{"formula": "Zr₃Yb₄O₁₂", "sg": "P1", "xc": "r2SCAN", "volume [Å³/atom]": 12.7}
{"formula": "Li₃VH₂P₂O₉", "sg": "C2/m", "xc": "r2SCAN+U", "volume [Å³/atom]": 10.0}
{"formula": "MnCu₃Se₂S₂", "sg": "Cmm2", "xc": "r2SCAN", "volume [Å³/atom]": 20.8}
{"formula": "CuCoLa₂", "sg": "P4/mmm", "xc": "r2SCAN", "volume [Å³/atom]": 23.5}
{"formula": "NbTi₂La₂RbO₁₀", "sg": "P4mm", "xc": "r2SCAN", "volume [Å³/atom]": 14.2}
{"formula": "Al₂SrP₂", "sg": "P6₃/mmc", "xc": "r2SCAN", "volume [Å³/atom]": 22.8}
{"formula": "AgPd₁₂La₄", "sg": "Im3̄m", "xc": "r2SCAN", "volume [Å³/atom]": 19.1}
{"formula": "C₃₂H₁₆Cl₂GeN₈", "sg": "P1̄", "xc": "r2SCAN+rVV10", "volume [Å³/atom]": 10.6}
{"formula": "PaCo2SiC", "sg": "Cmcm", "xc": "r2SCAN", "volume [Å³/atom]": 13.1}
{"formula": "GaPd₂Sc₂", "sg": "Immm", "xc": "r2SCAN", "volume [Å³/atom]": 18.1}
{"formula": "YbTl₂P₂S₇", "sg": "C2/m", "xc": "r2SCAN+rVV10", "volume [Å³/atom]": 24.6}
{"formula": "Ni₂MoWP₄", "sg": "P6̄m2", "xc": "r2SCAN", "volume [Å³/atom]": 13.4}
{"formula": "K₃NiCO₇P", "sg": "Pmmn", "xc": "r2SCAN+U", "volume [Å³/atom]": 13.6}
{"formula": "Cu₂La₃", "sg": "I4/mmm", "xc": "r2SCAN", "volume [Å³/atom]": 27.0}
{"formula": "Fr2NaInBi2", "sg": "Ibam", "xc": "r2SCAN+rVV10", "volume [Å³/atom]": 41.6}
{"formula": "PaK₂Te₃", "sg": "C2/m", "xc": "r2SCAN+rVV10", "volume [Å³/atom]": 37.8}